Computed values

MgGeAs2 (space group I-42d), C on As's site / a hydrogen-like model (on r2SCAN+rVV10's band mass) (remark: a hydrogen-like estimate) / energy depth of the deepest C-related level: 0.03 eV / carbon acceptor depth relative to the valence band edge: 0.03 eV